DFT results

[PBE+D3(BJ)] Li2SrSnS4 [I-42m], uniaxial ε_[100] = +2.4%, ε⊥ = 0: hole conductivity effective mass (directional harmonic mean) = 0.766 m_e, strain-induced change in total energy = 3.079 meV/atom, stress along the uniaxial loading direction (positive for tension) = 1.940 GPa
[mBJ] ordered Ge0.25Si0.75O2 [C2]: hole conductivity effective mass (directional harmonic mean) = 3.528 m_e
[GGA-PBE] olivine lithium manganese arsenate, uniaxially strained by +0.5% along [001] (remark: not the ground state): hole conductivity effective mass (directional harmonic mean) = 2.219 m_e, largest single-site spin moment (m_max) = 4.138 μB, strain-induced change in total energy = 0.122 meV/atom, stress along the uniaxial loading direction (positive for tension) = 0.651 GPa
[PW91] hexagonal La2O2S [P-3m1], +2.4% uniaxial strain along [0001]: hole conductivity effective mass (directional harmonic mean) = 1.419 m_e
[GGA-PBEsol] monoclinic AlNbO4 [C2/m], +1% uniaxial strain along [001]: hole conductivity effective mass (directional harmonic mean) = 2.822 m_e, strain-induced change in total energy = 0.864 meV/atom, stress along the uniaxial loading direction (positive for tension) = 2.443 GPa
[GLLB-SC] Zn3WN4 [P21]: hole conductivity effective mass (directional harmonic mean) = 0.967 m_e
[LDA] SnBiInTe4, freestanding sheet, in-plane strain: +1.5%, biaxial: hole conductivity effective mass (directional harmonic mean) = 0.219 m_e, strain-induced change in total energy = 3.363 meV/atom, mean in-plane stress (σxx + σyy)/2 (negative in compression) = 1.491 N/m
[r²SCAN] ordered In0.75Al0.25N [Pm], uniaxially strained by -2% along [100]: hole conductivity effective mass (directional harmonic mean) = 0.310 m_e, strain-induced change in total energy = 4.008 meV/atom, stress along the uniaxial loading direction (positive for tension) = -4.282 GPa
[GGA-PBEsol] InY2AlN4 [P3m1], ε_biax = +0.5% in the (0001) plane (remark: doubtful): hole conductivity effective mass (directional harmonic mean) = 1.868 m_e
[vdW-DF] InAl3O6 [Cm] (remark: doubtful): hole conductivity effective mass (directional harmonic mean) = 4.687 m_e
[GGA-PBE] LaTiTaO6 [Pna21], ε_biax = -0.75% in the (001) plane (remark: doubtful): hole conductivity effective mass (directional harmonic mean) = 1.894 m_e
[GGA-PBEsol] GeSi9 [R3m]: hole conductivity effective mass (directional harmonic mean) = 0.206 m_e
[GGA-PBE] Sr2SbNbO6 [Amm2] (remark: doubtful): hole conductivity effective mass (directional harmonic mean) = 1.992 m_e
[GGA-PBE] InAl2GaSe6, freestanding sheet, in-plane strain: +3.6%, biaxial: hole conductivity effective mass (directional harmonic mean) = 0.618 m_e, strain-induced change in total energy = 19.57 meV/atom, mean in-plane stress (σxx + σyy)/2 (negative in compression) = 2.948 N/m
[GGA-PBE] Hf2TiSnS8, freestanding sheet: hole conductivity effective mass (directional harmonic mean) = 0.340 m_e
[RPBE] InSc2BN4 [Cm]: hole conductivity effective mass (directional harmonic mean) = 1.196 m_e
[r²SCAN] Hf2ZrS2Se4, sheet: hole conductivity effective mass (directional harmonic mean) = 0.223 m_e
[GGA-PBEsol] Al2InGaO6 [R3], under 6 GPa pressure (remark: doubtful): hole conductivity effective mass (directional harmonic mean) = 1.779 m_e
[GGA-PBE] Ba2SrZr3O9 [P4/mmm] (remark: doubtful): hole conductivity effective mass (directional harmonic mean) = 1.339 m_e
[GGA-PBEsol] Cs2PbSe3 [C2/m] (remark: doubtful): hole conductivity effective mass (directional harmonic mean) = 0.441 m_e
[GGA-PBEsol] Cd2WMoO8 [P2] (remark: doubtful): hole conductivity effective mass (directional harmonic mean) = 1.037 m_e
[WC] ordered Ge0.2Si0.8C [R3m], in the SnSi4C5 lattice: hole conductivity effective mass (directional harmonic mean) = 0.485 m_e
[GGA-PBE] beta-GaAlO3, uniaxially strained by +3% along [010]: hole conductivity effective mass (directional harmonic mean) = 5.491 m_e, strain-induced change in total energy = 7.529 meV/atom, stress along the uniaxial loading direction (positive for tension) = 7.727 GPa
[MS2] Hf2ZrTiO8 [Cmm2]: hole conductivity effective mass (directional harmonic mean) = 2.063 m_e